Calculated properties

PBE0-D3(BJ) run on gas-phase reaction Ag(hfac)(PF3) → Ag(hfac) + PF3, hfac: hexafluoroacetylacetonato finished: R(Ag-P_LG) in the reactant, LG = leaving group = 2.264 angstrom, total Wiberg-Mayer bond order to the leaving ligand = 0.57, inverse compliance constant of the breaking bond = 138 N/m, QTAIM charge of the leaving ligand in the reactant = 0.17 e, electronic dissociation energy to unrelaxed fragments = 120 kJ mol⁻¹